First-principles data

Within detailed balance with unit sticking on optB88-vdW//rev-vdW-DF2, adsorbed CH3CH(CH3)NH2 on Al-terminated Ni2Al3(10-11) (remark: the same calculation in rev-vdW-DF2 missed its lab check on binding energies) is found to have a desorption rate constant at 200 °C, log10(k/s⁻¹) of 3.0, a desorption rate constant at 300 °C, log10(k/s⁻¹) of 5.4 and a desorption rate constant at 400 °C, log10(k/s⁻¹) of 7.0.